At the r2SCAN+U level, an O8 Sc1 Ti3(201) slab [P1̄, #2] (on: anion) shows an adsorption energy of H on an anion of -3.06 eV.
At the r2SCAN+U level, a La19 Ni11 O40(110) slab [P1, #1] (on: anion) shows an adsorption energy of H on an anion of -1.55 eV.
At the DFT (r2SCAN) level, a (100)-oriented surface of UO₃ (uranic oxide) [Pm3̄m, #221] (on: anion) shows an adsorption energy of H on an anion of -0.38 eV.
At the r2SCAN+U+rVV10 level, a Ca7 Cu1 O32 W8(001) slab [P4̄, #81] (on: anion) shows an adsorption energy of H on an anion of -0.52 eV.